Q: What does DFT (LDA) give for MoPt2-type VNi2 (remark: doubtful: it includes the strain energy of another functional's geometry)?
A: The formation energy per atom is -0.27 eV/atom.